First-principles data

BiTa₃O₉ [P2₁/m]
functional: G₀W₀@r2SCAN
least direct gap by G0W0 from r2SCAN: 4.56 eV
excess of the least direct gap over the band gap by G0W0 from r2SCAN: 0.00 eV

Rb4Ti2NH2OF15 [P1]
functional: G₀W₀@r2SCAN
least direct gap by G0W0 from r2SCAN: 8.05 eV
excess of the least direct gap over the band gap by G0W0 from r2SCAN: 0.00 eV

Ba₆In₄NOF₂₅ [Pm], start: r²SCAN
functional: G₀W₀@r2SCAN
least direct gap by G0W0 from r2SCAN: 5.00 eV
excess of the least direct gap over the band gap by G0W0 from r2SCAN: 0.00 eV

thulium sesquisulfide (Tm₂S₃) [P6₃/mcm]
functional: G₀W₀@r2SCAN
remark: 4f levels left out
least direct gap by G0W0 from r2SCAN: 3.18 eV
excess of the least direct gap over the band gap by G0W0 from r2SCAN: 0.16 eV

Rb₂PbSn [C2/c], start: r²SCAN
functional: G₀W₀@r2SCAN
least direct gap by G0W0 from r2SCAN: 1.58 eV
excess of the least direct gap over the band gap by G0W0 from r2SCAN: 0.13 eV

Al2O3 [Pna21], start: r²SCAN
functional: G₀W₀@r2SCAN
least direct gap by G0W0 from r2SCAN: 8.56 eV
excess of the least direct gap over the band gap by G0W0 from r2SCAN: 0.00 eV
experiment: Al2O3 (α (sapphire), R-3c): band gap = 8.8 eV

Tm₃ScS₆ [C2/m]
functional: G₀W₀@r2SCAN
remark: 4f levels left out
least direct gap by G0W0 from r2SCAN: 3.27 eV
excess of the least direct gap over the band gap by G0W0 from r2SCAN: 0.50 eV

LiNO3 [P6122], start: r²SCAN
functional: G₀W₀@r2SCAN
least direct gap by G0W0 from r2SCAN: 8.98 eV
excess of the least direct gap over the band gap by G0W0 from r2SCAN: 0.04 eV

calcite-type nitrate of soda
functional: G₀W₀@r2SCAN
least direct gap by G0W0 from r2SCAN: 8.03 eV
excess of the least direct gap over the band gap by G0W0 from r2SCAN: 0.31 eV

defect chalcopyrite cadmium gallium telluride, start: r²SCAN
functional: G₀W₀@r2SCAN
least direct gap by G0W0 from r2SCAN: 2.19 eV
excess of the least direct gap over the band gap by G0W0 from r2SCAN: 0.00 eV

K₃Si₃N₅ [P-1]
functional: G₀W₀@r2SCAN
least direct gap by G0W0 from r2SCAN: 4.48 eV
excess of the least direct gap over the band gap by G0W0 from r2SCAN: 0.05 eV

CaB2O4 [Pa-3], start: r²SCAN
functional: G₀W₀@r2SCAN
least direct gap by G0W0 from r2SCAN: 10.15 eV
excess of the least direct gap over the band gap by G0W0 from r2SCAN: 0.00 eV

Mg2AsN3 [Cmc21]
functional: G₀W₀@r2SCAN
least direct gap by G0W0 from r2SCAN: 4.84 eV
excess of the least direct gap over the band gap by G0W0 from r2SCAN: 0.12 eV

orthorhombic barium metasilicate
functional: G₀W₀@r2SCAN
least direct gap by G0W0 from r2SCAN: 7.68 eV
excess of the least direct gap over the band gap by G0W0 from r2SCAN: 0.10 eV

ZnGe2(NH3)2(CH3)2SeS3 [P1]
functional: G₀W₀@r2SCAN
least direct gap by G0W0 from r2SCAN: 5.07 eV
excess of the least direct gap over the band gap by G0W0 from r2SCAN: 0.05 eV

Cs₂ZnSn [Cmcm], start: r²SCAN
functional: G₀W₀@r2SCAN
least direct gap by G0W0 from r2SCAN: 1.30 eV
excess of the least direct gap over the band gap by G0W0 from r2SCAN: 0.00 eV

AIS (AgInS₂) [Fd-3m]
functional: G₀W₀@r2SCAN
least direct gap by G0W0 from r2SCAN: 0.60 eV
excess of the least direct gap over the band gap by G0W0 from r2SCAN: 0.00 eV
experiment: AgInS2 (chalcopyrite, I-42d): band gap = 1.9 eV (298 K, low-temperature form)

SrGa₂GeSiO₈ [C2/c]
functional: G₀W₀@r2SCAN
least direct gap by G0W0 from r2SCAN: 6.68 eV
excess of the least direct gap over the band gap by G0W0 from r2SCAN: 0.03 eV

LiScTe2 [P-3m1], start: r²SCAN
functional: G₀W₀@r2SCAN
least direct gap by G0W0 from r2SCAN: 2.42 eV
excess of the least direct gap over the band gap by G0W0 from r2SCAN: 0.79 eV

KLi3Ti2F12 [P312], start: r²SCAN
functional: G₀W₀@r2SCAN
least direct gap by G0W0 from r2SCAN: 9.89 eV
excess of the least direct gap over the band gap by G0W0 from r2SCAN: 0.00 eV

Cs₅Li₃Al₆TiF₃₀ [Cm]
functional: G₀W₀@r2SCAN
least direct gap by G0W0 from r2SCAN: 9.93 eV
excess of the least direct gap over the band gap by G0W0 from r2SCAN: 0.00 eV

caesium metaphosphate (CsPO₃) [P2₁2₁2₁], start: r²SCAN
functional: G₀W₀@r2SCAN
least direct gap by G0W0 from r2SCAN: 8.94 eV
excess of the least direct gap over the band gap by G0W0 from r2SCAN: 0.00 eV

Cd₄Ta₂O₉ [P-3c1], start: r²SCAN
functional: G₀W₀@r2SCAN
least direct gap by G0W0 from r2SCAN: 4.17 eV
excess of the least direct gap over the band gap by G0W0 from r2SCAN: 0.07 eV

Zn₂BeSe₃ [P3₁], start: r²SCAN
functional: G₀W₀@r2SCAN
least direct gap by G0W0 from r2SCAN: 3.58 eV
excess of the least direct gap over the band gap by G0W0 from r2SCAN: 0.00 eV

boron orthophosphate (BPO₄) [C222₁]
functional: G₀W₀@r2SCAN
least direct gap by G0W0 from r2SCAN: 10.73 eV
excess of the least direct gap over the band gap by G0W0 from r2SCAN: 0.00 eV

Sr₄Sb₂O₉ [P321]
functional: G₀W₀@r2SCAN
least direct gap by G0W0 from r2SCAN: 5.68 eV
excess of the least direct gap over the band gap by G0W0 from r2SCAN: 0.03 eV

Li6Al3TaF20 [Cmm2]
functional: G₀W₀@r2SCAN
least direct gap by G0W0 from r2SCAN: 7.37 eV
excess of the least direct gap over the band gap by G0W0 from r2SCAN: 0.00 eV

Ba₃Sr₅Si₁₆ [Pm], start: r²SCAN
functional: G₀W₀@r2SCAN
least direct gap by G0W0 from r2SCAN: 1.53 eV
excess of the least direct gap over the band gap by G0W0 from r2SCAN: 0.15 eV

Al₇O₂F₁₇ [Cc]
functional: G₀W₀@r2SCAN
least direct gap by G0W0 from r2SCAN: 8.97 eV
excess of the least direct gap over the band gap by G0W0 from r2SCAN: 0.00 eV

NaLi₂Ti₃H₃F₁₈ [P1]
functional: G₀W₀@r2SCAN
least direct gap by G0W0 from r2SCAN: 9.18 eV
excess of the least direct gap over the band gap by G0W0 from r2SCAN: 0.00 eV

Cs₂ScInF₆ [Fm-3m]
functional: G₀W₀@r2SCAN
least direct gap by G0W0 from r2SCAN: 7.18 eV
excess of the least direct gap over the band gap by G0W0 from r2SCAN: 0.32 eV

SbAsS₃ [P2₁/c], start: r²SCAN
functional: G₀W₀@r2SCAN
least direct gap by G0W0 from r2SCAN: 3.18 eV
excess of the least direct gap over the band gap by G0W0 from r2SCAN: 0.16 eV